Simulation summary

When Ba4GeTeIBr in Imma (Imma order with 50% unlike pairs) is calculated with PBEsol, the ΔE_f is -1.50 eV atom⁻¹.